DFT results

| Crystal | Space group | System | Theory | Remark | Result |
|---|---|---|---|---|---|
| LuNbSe<sub>4</sub> | #15 | - | rev-vdW-DF2 | - | volume 24.1 Å³ per atom |
| Nb<sub>6</sub>C<sub>2</sub>ON<sub>3</sub> | #8 | - | HSE06 hybrid DFT | - | computed band gap 0.00 eV |
| Na<sub>3</sub>Cl<sub>2</sub>Br | #164 | - | r2SCAN meta-GGA | - | computed smallest direct gap 5.128 eV |
| Ca<sub>6</sub>ZrSe<sub>8</sub> | #225 | -0.75% biaxial strain in the (001) plane | HSE06 hybrid DFT | - | volume 27.0 Å³ per atom |
| BaAuZnGa<sub>2</sub> | #119 | - | rMS-RPBEl | - | formation energy -0.46 eV per atom |
| W2IrNi | Pmm2 | - | HSE06 hybrid DFT | - | bulk modulus 331 GPa |
| SnGeSSe<sub>3</sub> | #6 | - | r2SCAN+D3(BJ) | - | volume 23.8 Å³ per atom |
| SnPtS<sub>2</sub>Se<sub>2</sub> | #164 | +2% biaxial strain in the (0001) plane | rev-vdW-DF2 | doubtful: it relaxed to a cell whose proportions differ from the given one's by over 8% | volume 22.5 Å³ per atom |